{"compound": "monoclinic HfO2 (hafnium oxide)", "space_group": "P21/c, monoclinic", "system": "laterally constrained uniaxial deformation normal to (010), baddeleyite structure, a < b < c, monoclinic angle β = 100°", "method": "DFT (r2SCAN)", "true tensile stress (at 1.2% tensile strain) [GPa]": 5.18, "true tensile stress (at 3% tensile strain) [GPa]": 12.3, "true tensile stress (at 6% tensile strain) [GPa]": 21.7, "true tensile stress (at 7.5% tensile strain) [GPa]": 24.5, "true tensile stress (at 8.5% tensile strain) [GPa]": 25.1, "true tensile stress (at 9% tensile strain) [GPa]": 24.9}
{"compound": "freestanding anatase (I41/amd) TiO2 (101) slab with 6 cation layers", "system": "pristine surface, (2×1) cell", "method": "one-shot HSE06 on r²SCAN+rVV10 orbitals and geometries", "remark": "this method missed its lab check; the k-mesh can miss a band edge", "ionisation energy (from the bulk band edge, mean of both faces) [eV]": 8.45}